## CGe3Si3Sn [Pmm2], -3.6% (001) biaxial strain
PET-OMAD-S (machine-learned potential) results
E(ε) − E(0): 22.61 meV/atom
mean in-plane stress σ∥ (positive = tensile): -5.385 GPa

## berlinite (AlPO4) [P3121]
PBE0@PBE results
calculated band gap Eg: 8.61 eV
measured: AlPO4 (phase not stated): optical gap 8.1 eV

## KLiMn3O6 [C2], at 4 gigapascals
DFT (PBEsol) results
remark: doubtful
CBM effective mass: 3.42 m0

## calcium zirconium oxide [I4/mcm]
DFT (PBE) results
relative total energy (Pm-3m phase taken as zero): -112.0 meV/atom

## Ba5Mn2O10Sc [I4/mmm]
PBE+U results
magnetization M: 0.39 μB/atom

## BaSnZr2O6 [Pmm2], +0.5% biaxial strain in the (001) plane
r2SCAN meta-GGA results
remark: doubtful
hole effective mass (harmonic mean over directions): 2.057 m0

## CaN8Si6 [Imm2]
PET-MAD-S 1.6 (machine-learned potential) results
V/N: 11.7 Å³/atom

## FeNbSe4, sheet
DFT (PBEsol) results
lattice parameter a: 3.362 Å
unit-cell edge length b: 5.524 Å
average nearest-neighbour interatomic distance: 2.423 Å
thickness between the outermost atoms: 3.386 Å

## Ca4As2Se [P-6m2]
MACE-MPA-0 (machine-learned potential) results
E_form: -1.15 eV atom⁻¹

## Bi2O6PbTi [Pmm2]
SevenNet-0 (machine-learned potential) results
V/N: 17.5 Å³/atom

## Ba4O12SnZr3 [P4/mmm], +1% (001) biaxial strain
rigid-ion Morse (force field) results
remark: without LO-TO splitting
ω_max(Γ): 837 cm-1

## VO2 [P42/mnm], on the lattice of TaO2
PW91 results
magnetization M: 0.33 μB/atom